Calculated properties

At the PBEsol ΔSCF on r2SCAN+rVV10 geometries level, a C atom (in a molecule with no bond to the surface; bonded to 2 H, N and C; one of 4 alike) of intact adsorbed Hf(NEtMe)4 on silanol-terminated SiO2 (α-cristobalite, (101) face) with 4.9 single ≡Si–OH sites per nm² (coverage 0.61 per nm²) (remark: not checked against measurements; at best metastable, as a reacted form is lower) shows a core-level C 1s binding-energy shift (relative to C bonded to 2 H, N and C in gaseous Hf(NEtMe)4) of 0.05 eV.